polar orthorhombic (Pca21) Hf0.5Zr0.5O2 with Sn on 6.25% of the cation sites and uncompensated vacancies on 3.12% of the O sites, stress-free, one quasi-random Hf15Zr15Sn2O62 cell, uniform polarization reversal with oxygen crossing the cation planes, through Pbcm / DFT-PBEsol (remark: the same calculation in r2SCAN+rVV10 missed its lab check; real films switch at far lower fields) / forward-switching intrinsic E<sub>c</sub>, from the steepest gradient of the energy–polarization path: 14.7 MV/cm / intrinsic E<sub>c</sub> from the steepest slope of the path (backward): 15.3 MV/cm
4L-WS<sub>2</sub> in the AbA-BcB-CbC-BaB configuration, stacking order: bottom → top, anions: uppercase / optB86b-vdW (remark: not checked against measurements) / computed E<sub>gap</sub>: 1.15 eV